CdHgSe2 in Cm, (010) surface, 8.7 Å film
functional: DFT-HSE06
electron affinity: 4.4 eV